DFT results

crystal & space group & case & theory & remark & ionization potential [eV] \\
\hline
GeTe & - & sheet & HSE06@PBE & - & 4.46 \\
GaIn$_5$Se$_6$ & - & freestanding sheet & PBE0@PBE & doubtful & 6.82 \\
rhombohedral Sb$_2$Te$_3$ & R$\bar{3}$m, no. 166 & freestanding sheet, thickness 1 layer & PBE+D3(BJ) & - & 4.89 \\
Si$_2$N$_2$O & - & (110)-oriented film, film thickness ~9 Å & LDA & - & 7.17 \\
trigonal WSSe & P$\bar{3}$m1, no. 164 & freestanding sheet, 3-layer stack & HSE06@PBE & doubtful & 5.38 \\
CdI2-type MgI$_2$ & - & freestanding sheet, 2-layer stack & HSE06@PBE & - & 6.97 \\
rhombohedral BiSbSTe$_2$ & R3m, no. 160 & freestanding sheet, 2-layer stack & HSE06@PBE & doubtful & 4.94 \\
bct C & I4/mmm & (101) surface, 6.5 Å film, hydrogen-capped & GGA-PBE & - & 3.26 \\